Computed values

With RPBE//rev-vdW-DF2, we obtain for cyclo[C(CHCH)CHCHCHCHCH]* → cyclo[C(CHC)CHCHCHCHCH]* + H* on Mo(111) (remark: not checked against measurements) a reaction energy relative to isolated adsorbed species, without coadsorbate interactions of -0.66 eV.